Simulation summary

formula & space group & system & theory & transition level above valence band (+1/0) [eV] & transition level below conduction band (+1/0) [eV] & transition level above valence band (0/-1) [eV] & transition level below conduction band (0/-1) [eV] \\
\hline
K3AlAs2 & P-1 & Al on As's site, site 2i at 0.3 0.66 0.81 & DD-RSH-CAM & 0.45 & 1.16 & 1.06 & 0.55 \\